Computed values

When trigonal WReSSe₃ (P3m1) is calculated with DFT-PBE (remark: doubtful: it includes the strain energy of another functional's geometry), the formation energy per atom is -0.34 eV atom⁻¹.
We ran DFT-PBE on orthorhombic Ni₃Cu₃Sn₂ (Pmm2) and found that its formation energy per atom is -0.08 eV atom⁻¹.
When tetragonal ZnSnO₂ (P4mm) is calculated with r²SCAN+rVV10, the formation energy per atom is -1.31 eV atom⁻¹.
When tetragonal InGaPAs (P4̄m2) is calculated with DFT-PBE, the formation energy per atom is -0.28 eV atom⁻¹.
When tetragonal SrTi₂SnO₆ (P4/mmm) is calculated with DFT-PBEsol, the formation energy per atom is -2.80 eV atom⁻¹.
When tetragonal TaIrCo₂ (P4/mmm) is calculated with SevenNet-0 (machine-learned potential), the formation energy per atom is -0.35 eV atom⁻¹.
When monoclinic ordered AlP₀.₇₅As₀.₂₅ (Cm) is calculated with DFT-PBE, the formation energy per atom is -0.59 eV atom⁻¹.
When tetragonal Fe₈Ni₄P₅ (I4/m) is calculated with DFT-PBE, the formation energy per atom is -0.39 eV atom⁻¹.
When monoclinic Sb₆Al₂N₇P (Cm) is calculated with DFT-r2SCAN (remark: doubtful: it includes the strain energy of another functional's geometry), the formation energy per atom is 0.16 eV atom⁻¹.
When monoclinic TiMo₅N₆ (C2/m) is calculated with DFT-r2SCAN (remark: doubtful: it includes the strain energy of another functional's geometry), the formation energy per atom is -0.73 eV atom⁻¹.
We ran PBE+U on orthorhombic CsNaCoO₂ (Cccm) and found that its formation energy per atom is -1.37 eV atom⁻¹.
When monoclinic HfNbRe₂ (C2/m) is calculated with SCAN (remark: doubtful: it includes the strain energy of another functional's geometry), the formation energy per atom is -0.21 eV atom⁻¹.
We ran AM05 on orthorhombic Ru₂IrNi (Pmm2) (remark: doubtful: it includes the strain energy of another functional's geometry) and found that its formation energy per atom is 0.05 eV atom⁻¹.
When trigonal ZrWAlC (P3m1) (P3m1 site ordering, fraction of unlike pairs = 33%) is calculated with DFT-r2SCAN, the formation energy per atom is -0.42 eV atom⁻¹.
When rhombohedral Au₃AsSe₃ (R3c) is calculated with DFT-PBEsol, the formation energy per atom is 0.00 eV atom⁻¹.
We ran DFT-PBE on LiFeAs (P4/nmm) and found that its formation energy per atom is -0.43 eV atom⁻¹.
We ran revTPSS on monoclinic Pb₃SSeTe (Cm) (remark: doubtful: it includes the strain energy of another functional's geometry) and found that its formation energy per atom is -0.45 eV atom⁻¹.
We ran PBE+D3(BJ) on trigonal Cu₂Sb₂S₅ (P3̄m1) and found that its formation energy per atom is -0.23 eV atom⁻¹.
When an isolated sheet of GaTe is calculated with DFT-PBE, the formation energy per atom is -0.37 eV atom⁻¹.
When monoclinic ZrNbSi₂ (Pm) is calculated with rSCAN (remark: doubtful: it includes the strain energy of another functional's geometry), the formation energy per atom is -0.78 eV atom⁻¹.
We ran SCAN on hexagonal HgSnSeTe (P6̄m2) (remark: doubtful: it includes the strain energy of another functional's geometry) and found that its formation energy per atom is -0.04 eV atom⁻¹.
We ran revPBE on hexagonal HfCo₃P₂ (P6/mmm) and found that its formation energy per atom is -0.62 eV atom⁻¹.
When tetragonal LaYAl₂O₆ (I4̄2m) is calculated with DFT-PBE (remark: doubtful: it includes the strain energy of another functional's geometry), the formation energy per atom is -3.29 eV atom⁻¹.
When VN (face centred cubic, Fm-3m) is measured, the formation enthalpy is -218 kJ/mol. When WC-type VN is calculated with PET-MAD-S 1.6 (machine-learned potential), the formation energy per atom is -1.39 eV atom⁻¹.